| Compound | Case | Method | Remark | ion-clamped dielectric constant perpendicular to c | ε∞,∥ |
|---|---|---|---|---|---|
| wurtzite GaN co-doped with Be (25% of cation sites) and Zr (25% of cation sites) | stress-free, one quasi-random Ga24Be12Zr12N48 cell | DFT (PBEsol) | the same calculation in r2SCAN+rVV10 missed its lab check | 6.74 | 6.92 |